## ordered PdTe$_{0.25}$S$_{1.75}$ [R3]
GGA-PBEsol results
remark: doubtful: it includes the strain energy of another functional's geometry
mixing enthalpy with respect to Pa-3 PdTe$_{2}$ and Pa-3 PdS$_{2}$: 30.78 meV atom⁻¹